Within transition-state theory on optB88-vdW//r²SCAN+rVV10, the reaction O-H* + Hf(NMe2)4 → O-Hf(NMe2)3* + HNMe2 (Hf(NMe2)4 = tetrakis(dimethylamido)hafnium) at a full inhibitor layer of butyltrihydroxysilane (bound by Si(nBu)(OH)3 + OH* → SiC4H11O3* + H2O; 4.2 per nm²) on amorphous HfO2 with 6.7 OH per nm² (1.19 nm² cell, gas at 10 Pa) (remark: not checked against measurements; from a constrained structure, not a true saddle; one patch of a glass that a learned potential made; other bonds change too; the reference layer relaxed to a lower form; with estimated vibrations) is found to have a log10 of the rate constant of the reaction from the adsorbed state in s⁻¹ (250 °C) of -48.1.

An inhibitor layer of butanethiol (bound by BuSH → C4H9S* + ½ H2) on 0.25 ML O(hcp)/Ru(0001) in the (2×2) phase (0.6 molecules per nm² in a 1.76 nm² surface cell) was studied in r²SCAN+rVV10, where its mean length of the S-Ru bonds to the surface equals 2.45 Å, its mean Bader charge of a molecule's largest adsorbed fragment equals -0.12 e and its change in the cell's dipole moment from the uninhibited surface (positive if its positive end points outward) equals 0.59 e Å.

Within RPBE//r²SCAN+rVV10, the reaction MoF6 → MoF5* + F* on NH/TiN(111) (1 ML, adsorbed at the next-layer N sites) (simulation cell cross-section 0.93 nm²) (remark: r2SCAN+rVV10 missed its lab check on barriers; a structure isn't fully relaxed) is found to have a transition-state energy (relative to the separated reactants) of 0.52 eV.

The reaction Ru(dmbd)(CO)3 → Ru(dmbd)(CO)2* + CO (Ru(dmbd)(CO)3 = tricarbonyl(2,3-dimethylbutadiene)ruthenium) on amorphous Si2N2O functionalized with NH2 at 1.7/nm², OH at 3.4/nm² and NH at 3.4/nm² (A = 1.18 nm², P = 10 Pa) was studied in transition-state theory on optB88-vdW//r²SCAN+rVV10 (remark: r2SCAN+rVV10 missed its lab check on sticking probabilities; its edge-sharing tetrahedra may be unusually reactive; one patch of a glass that a learned potential made; the slab has a lower form), where its log10 of the net rate per site in s⁻¹, ignoring competing reactions (150 °C) equals -10.1, its log10 of the net rate per site in s⁻¹, ignoring competing reactions (250 °C) equals -8.5, its log10 of the net rate per site in s⁻¹, ignoring competing reactions (350 °C) equals -7.3 and its log10 of the net rate per site in s⁻¹, ignoring competing reactions (450 °C) equals -6.5.

Within rev-vdW-DF2//r²SCAN+rVV10, bis(ethylcyclopentadienyl)ruthenium adsorbed on Cl- and NH-capped β-Si3N4(0001) (6.0 and 6.0 sites/nm², respectively) (simulation cell cross-section 1.50 nm²) (remark: not checked against measurements) is found to have a molecular adsorption energy (negative if bound) of -0.53 eV.

Within rev-vdW-DF2//r²SCAN+rVV10, (cyclopentadienyl)trimethoxohafnium adsorbed on a full inhibitor layer of aniline (bound by aniline → C6H6N* + ½ H2; 2.7 per nm²) on clean (110) surface of tungsten (simulation cell cross-section 1.48 nm²) (remark: not checked against measurements) is found to have a molecular adsorption energy (negative if bound) of -0.76 eV.

HfCl4 adsorbed on a full inhibitor layer of phenylphosphonic acid (bound by PhPO3H2 + OH* → PC6H6O3* + H2O; 3.4 per nm²), less one molecule per cell, on amorphous SiO2 with 4.1 OH per nm² (1.45 nm² cell) was studied in ωB97M-V//r²SCAN+rVV10 (remark: not checked against measurements; one patch of a glass that a learned potential made; the slab has a lower form), where its molecular adsorption energy (negative if bound) equals -2.00 eV.

The reaction O-[C6H12BO2]* + MoO2Cl2 → O-MoO2Cl* + [C6H12BO2]Cl at a full inhibitor layer of pinacolborane (bound by HBpin + H* → BC6H12O2* + H2; 2.7 per nm²) on amorphous Al2O3 with 7.2 OH/nm² (simulation cell cross-section 1.11 nm²) was studied in r²SCAN+rVV10 (remark: not checked against measurements; an unconfirmed saddle; one patch of a glass that a learned potential made; the slab has a lower form), where its transition-state energy (relative to the separated reactants) equals 0.23 eV and its activation barrier (from the adsorbed state) equals 0.84 eV.

Within transition-state theory on optB88-vdW//r²SCAN+rVV10, the reaction Ru(PhEt)(Et-chd) → Ru(PhEt)* + Et-chd (Ru(PhEt)(Et-chd) = (1-ethyl-1,4-cyclohexadiene)(ethylbenzene)ruthenium) on amorphous MoO3 with 4.1 OH/nm² (model of the native oxide on Mo) (A = 1.46 nm², P = 10 Pa) (remark: r2SCAN+rVV10 missed its lab check on sticking probabilities; a lower path may exist; an upper limit; from a constrained structure, not a true saddle; its electronic state is in doubt; one patch of a glass that a learned potential made; with estimated vibrations) is found to have a log10 of the net rate per site in s⁻¹, ignoring competing reactions (150 °C) of 0.8, a log10 of the net rate per site in s⁻¹, ignoring competing reactions (250 °C) of 3.1, a log10 of the net rate per site in s⁻¹, ignoring competing reactions (350 °C) of 4.0 and a log10 of the net rate per site in s⁻¹, ignoring competing reactions (450 °C) of 4.0.

The reaction [C6H6N]* + HfCl4 → Cl* + [C6H6N]HfCl3 at a full inhibitor layer of aniline (bound by aniline + OH* → C6H6N* + H2O; 3.3 per nm²) on hydroxylated hexagonal La2O3(0001) (10.0 OH/nm²) (A = 1.20 nm², P = 10 Pa) was studied in transition-state theory on ωB97M-V//r²SCAN+rVV10 (remark: not checked against measurements; from a constrained structure, not a true saddle; in the adsorbed product the ligand only bridges to the surface; other bonds change too; the constraint may raise the top; the products lie above the transition state; the slab has a lower form; the surface has many forms, and lower ones may exist; with estimated vibrations), where its log10 of the reverse rate constant in s⁻¹ (250 °C) equals 6.7.

Within rev-vdW-DF2//r²SCAN+rVV10, the reaction [C4H9S]* + Ru(EtCp)(NC4H4) → EtCp* + [C4H9S]Ru(NC4H4) (Ru(EtCp)(NC4H4) = (ethylcyclopentadienyl)(pyrrolyl)ruthenium) at a full inhibitor layer of butanethiol (bound by BuSH → C4H9S* + ½ H2; 6.1 per nm²), less one molecule per cell, on clean (111) surface of copper (simulation cell cross-section 1.48 nm²) (remark: not checked against measurements; an inhibitor lifts off the surface, over an unknown barrier; an unconfirmed saddle; includes a rearrangement of the surface; the top may be a constrained point on the way into the layer) is found to have a transition-state energy (relative to the separated reactants) of 2.07 eV and an activation barrier (from the adsorbed state) of 2.61 eV.

The reaction Si-H* + RuO4 → Si-(RuO4·H)* on H/Si(110) (1 H on each first-layer Si) (simulation cell cross-section 1.25 nm²) was studied in r²SCAN+rVV10, where its H-O distance at the transition state (a bond that the reaction forms) equals 1.79 Å, its O-Si distance at the transition state (a bond that the reaction forms) equals 2.40 Å, its Si-H distance at the transition state (a bond that the reaction breaks) equals 1.54 Å, its lower bound on the transition state's imaginary frequency equals 130 cm-1 and its zero-point correction to the transition-state energy (relative to the separated reactants) equals -0.02 eV.

Within transition-state theory on optB88-vdW//r²SCAN+rVV10 (no better than guessing on published processes), the initial uptake of tricarbonyl(trimethylenemethane)ruthenium with no inhibitor on bare Ru(0001) versus hydroxylated rutile SnO2(110), with 4.7 terminal OH and 4.7 bridging OH per nm² (at 10 Pa precursor) (remark: r2SCAN+rVV10 missed its lab check on sticking probabilities; first steps on ideal surfaces, not a film's selectivity; the limits are for a further step that takes 1 s or no time; this approach missed its lab check on selectivity; uptake on Ru(0001) may be too high) is found to have a lower limit of log10 of the uptake rate on Ru(0001) over that on SnO2 (150 °C) of 11.0, a lower limit of log10 of the uptake rate on Ru(0001) over that on SnO2 (250 °C) of 9.8, a lower limit of log10 of the uptake rate on Ru(0001) over that on SnO2 (350 °C) of 9.0, a upper limit of log10 of the uptake rate on Ru(0001) over that on SnO2 (150 °C) of 13.9, a upper limit of log10 of the uptake rate on Ru(0001) over that on SnO2 (250 °C) of 13.1 and a upper limit of log10 of the uptake rate on Ru(0001) over that on SnO2 (350 °C) of 11.6.

Within transition-state theory on r²SCAN+rVV10, (1-ethyl-1,4-cyclohexadiene)(ethylbenzene)ruthenium adsorbed on bare C54-TiSi2(001) (1.57 nm² cell, gas at 10 Pa) (remark: not checked against measurements; the adsorbed molecule has a nearly broken bond; the slab has a lower form) is found to have a log10 of the equilibrium fractional coverage by the intact molecule, ignoring reactions (250 °C) of 0.0.

Within transition-state theory on optB88-vdW//r²SCAN+rVV10, the reaction MoF6 → MoF4* + F* + F* at a full inhibitor layer of butanethiol (bound by BuSH → C4H9S* + ½ H2; 5.9 per nm²) on clean (110) surface of molybdenum (A = 1.54 nm², P = 10 Pa) (remark: not checked against measurements; each molecule is taken to wait as the bound ion; from a constrained structure, not a true saddle; the adsorbed precursor is ionized, so this holds only at about one per cell; the inhibitors move aside, over an unknown barrier; the product can fall back, so it assumes a further step that takes 1 s; the top may be a constrained point on the way into the layer; with estimated vibrations) is found to have a log10 of the net rate per site in s⁻¹, ignoring competing reactions (250 °C) of -4.5, a log10 of the net rate per site in s⁻¹, ignoring competing reactions (400 °C) of -4.3 and a log10 of the net rate per site in s⁻¹, ignoring competing reactions (550 °C) of -5.7.

Within transition-state theory on rev-vdW-DF2//r²SCAN+rVV10, the reaction MoCl5 → MoCl4* + Cl* on Ge(100)-(2×1), with one H on each dimer atom (1.28 nm² cell, gas at 10 Pa) (remark: this method missed its lab check on sticking probabilities; a lower path may exist; an electron probably moves on adsorption; with estimated vibrations) is found to have a log10 of the rate constant of the reaction from the adsorbed state in s⁻¹ (250 °C) of 2.9.